Calculated properties

formula & symmetry & system & functional & remark & result \\
\hline
interstitial O in amorphous In-Ga oxide (In:Ga = 1:5) & - & at a site where it rests at charge 0 as a peroxide ion, with O bonded to Ga at 1.97 Å, Ga at 2.01 Å, and O bonded to Ga at 1.92 Å, Ga at 2.02 Å & HSE06 (relaxed in HSE06) & a learned potential made the glass; not checked against measurements, and a related check on crystals missed; the RPA puts such levels lower in energy; one site in one model; includes a lasting rearrangement of the glass & Ec − ε(0/2-) 1.47 eV \\
molybdenite (MoS2) & P63/mmc, No. 194 & iodine substitutional on sulfur (IS) & HSE06 hybrid DFT & this method missed its lab check & Ec − ε(+/0) 0.42 eV \\
F on O's site in amorphous InGaZnO4 & - & at an O site originally bonded to Ga at 1.83 Å, Zn at 1.93 Å, Zn at 1.96 Å & HISS & a learned potential made the glass; not checked against measurements; one site in one model; one of its charges may have a lower form; the ion has left its site, so it's more like an interstitial near a neutral vacancy; includes a lasting rearrangement of the glass & Ec − ε(+/-) -0.77 eV \\
interstitial H in amorphous In-Si oxide (In:Si = 5:1) & - & mean over samples & HISS & a learned potential made the glass; not checked against measurements & position of the (+1/-1) defect level below the bottom of the conduction band (energetically most favourable site for each charge, hydride centres only at -1) -0.67 eV \\
hydrogen interstitial defect in a-Sn-Zn-O, Sn/Zn = 1/1 & - & mean over samples & DD-PBE0 & a learned potential made the glass; not checked against measurements; some of its traps are shallow in r2SCAN, and may ionise in a larger cell & (+1/-1) charge transition level below the conduction band minimum, between the most stable site of each charge state -0.24 eV \\
Zr on B's site in free-standing monolayer h-BN & - & - & HSE06 hybrid DFT & the conduction band edge is a weakly bound state; such values missed their lab check & Ec − ε(+/0) 3.60 eV \\
interstitial H in amorphous In-Ga-Sn oxide (In:Ga:Sn = 4:1:1) & - & 155-atom sample no. 5 & HSE06 hybrid DFT & a learned potential made the glass; not checked against measurements; the RPA puts such levels lower in energy & position of the (+1/-1) defect level below the bottom of the conduction band (energetically most favourable site for each charge, hydride centres only at -1) -1.45 eV; (+1/-1) charge transition level below the conduction band minimum, between the most stable site of each charge state -1.14 eV \\
hydrogen interstitial defect in a-Ga-Zn-O, Ga/Zn = 1/5 & - & 150-atom sample no. 2 & HSE06 hybrid DFT & a learned potential made the glass; not checked against measurements; the RPA puts such levels lower in energy & position of the (+1/-1) defect level below the bottom of the conduction band (energetically most favourable site for each charge, hydride centres only at -1) -0.52 eV; (+1/-1) charge transition level below the conduction band minimum, between the most stable site of each charge state -0.52 eV \\
substitutional chlorine impurity (Cl_O) in an amorphous oxide of Ga and Zn in the atomic ratio 2:1 & - & at an O site originally bonded to Ga at 1.82 Å, Ga at 1.84 Å, Zn at 1.95 Å & HSE06 (relaxed in HSE06) & a learned potential made the glass; not checked against measurements; one site in one model; one of its charges may have a lower form; includes a lasting rearrangement of the glass & Ec − ε(+/-) -0.52 eV \\
alpha-As2Te3 & C2/m, No. 12 & zirconium substitutional on arsenic (ZrAs), on the 4i site with 6 Te neighbours at a mean 2.87 Å & HSE06 hybrid DFT & spin-orbit coupling matters here, and is left out; less sure for a partly filled d or f shell; a charge may not be stable; this method missed its lab check & Ec − ε(+/3-) 0.06 eV \\
missing oxygen atom in amorphous In-Ga oxide with an In-to-Ga atomic ratio of 3:1 & - & 180-atom sample no. 6 & r2SCAN meta-GGA & a learned potential made the glass; not checked against measurements; the RPA puts such levels lower in energy & (+2/0) charge transition level below the conduction band minimum, between the most stable site of each charge state -0.50 eV \\
oxygen interstitial defect in a-In-Zn-O, In/Zn = 1/1 & - & at a site where it rests at charge 0 as a peroxide ion, with O bonded to Zn at 1.96 Å, Zn at 2.09 Å, and O bonded to Zn at 2.06 Å, In at 2.13 Å & HSE06 (relaxed in HSE06) & a learned potential made the glass; not checked against measurements, and a related check on crystals missed; one site in one model & Ec − ε(0/-) 0.12 eV; Ec − ε(-/2-) 0.90 eV; ε(0/2-) − Ev 1.43 eV; ε(0/-) − Ev 1.83 eV; ε(-/2-) − Ev 1.04 eV \\
interstitial O in amorphous In2O3 & - & at a site where it rests at charge 0 as a peroxide ion, with O bonded to In at 2.20 Å, In at 2.49 Å, In at 2.58 Å, In at 2.65 Å, and O bonded to In at 2.21 Å, In at 2.27 Å, In at 2.31 Å & HISS & a learned potential made the glass; not checked against measurements, and a related check on crystals missed; one site in one model & Ec − ε(0/2-) 0.98 eV; ε(0/2-) − Ev 1.87 eV \\
O interstitial in amorphous In-Ga-Zn-O (In:Ga:Zn = 2:1:2) & - & at a site where it rests at charge 0 as a peroxide ion, with O bonded to Zn at 1.99 Å, Zn at 2.05 Å, and O bonded to Ga at 2.10 Å, In at 2.24 Å, Zn at 2.25 Å & HSE06 hybrid DFT & a learned potential made the glass; not checked against measurements, and a related check on crystals missed; a single hole may be bound too weakly; one site in one model & Ec − ε(-/2-) 1.52 eV; ε(-/2-) − Ev 0.72 eV \\
O interstitial in amorphous In-Ga-Zn-O (In:Ga:Zn = 10:1:1) & - & at a site where it rests at charge 0 as a peroxide ion, with O bonded to In at 2.17 Å, In at 2.21 Å, and O bonded to In at 2.16 Å, In at 2.24 Å & HSE06 hybrid DFT & a learned potential made the glass; not checked against measurements, and a related check on crystals missed; a single hole may be bound too weakly; one site in one model; includes a lasting rearrangement of the glass & Ec − ε(0/-) -0.34 eV; ε(0/-) − Ev 2.37 eV \\
N_O in amorphous In-Ga-Zn-O (In:Ga:Zn = 5:1:3) & - & at an O site originally bonded to Zn at 1.91 Å, Zn at 1.99 Å, In at 2.25 Å & HSE06 hybrid DFT & a learned potential made the glass; not checked against measurements, and a related check on crystals missed; the RPA puts such levels lower in energy; one site in one model & Ec − ε(+/-) 0.30 eV \\
H interstitial in amorphous In-Ga-Mg-O (In:Ga:Mg = 1:1:1) & - & 154-atom sample no. 6 & r2SCAN meta-GGA & a learned potential made the glass; not checked against measurements; the RPA puts such levels lower in energy & position of the (+1/-1) defect level below the bottom of the conduction band (energetically most favourable site for each charge, hydride centres only at -1) -0.66 eV; (+1/-1) charge transition level below the conduction band minimum, between the most stable site of each charge state -0.25 eV \\
N_O in amorphous In-Ga-Zn-O (In:Ga:Zn = 5:1:6) & - & at an O site originally bonded to Ga at 1.82 Å, Zn at 1.85 Å, In at 2.06 Å & HISS & a learned potential made the glass; not checked against measurements, and a related check on crystals missed; a single hole may be bound too weakly; one site in one model & Ec − ε(+/0) 1.09 eV; ε(+/0) − Ev 1.77 eV \\
interstitial O in amorphous Ga-Zn oxide (Ga:Zn = 1:1) & - & at a site where it rests at charge 0 as a peroxide ion, with O bonded to Zn at 1.96 Å, Zn at 2.07 Å, and O bonded to Zn at 2.03 Å, Zn at 2.16 Å, Zn at 2.19 Å, Zn at 2.42 Å & HISS & a learned potential made the glass; not checked against measurements, and a related check on crystals missed; one site in one model; may include the glass's own relaxation & Ec − ε(0/2-) 1.89 eV; ε(0/2-) − Ev 1.79 eV \\
tetragonal BaTiO3 & P4mm & C on Ba's site & r2SCAN with HSE06 band edges & the perfect host is probably unstable at 0 K; the host's gap is unsure & Ec − ε(2+/0) 0.22 eV \\